Computed values

r2SCAN+rVV10 run on MnAl2Te4 (No. 62) finished: net magnetic moment = 0.00 μB per atom